Calculated properties

Q: What does r2SCAN meta-GGA give for ZrPd2Au2 (space group C2/m)?
A: The ε1 at 633 nm is 11 and the imaginary permittivity ε″ at 633 nm is 22.